Simulation summary

MgIrZnSi in P63mc was studied in DFT (r2SCAN), where its real dielectric function ε1(633 nm) equals 4.9 and its dielectric loss factor ε″ at 633 nm wavelength equals 12.
Within r²SCAN+U, Bi3V16O32 (bismuth vanadium oxide) in P1 is found to have a mean atomic volume of 11.4 Å^3/atom.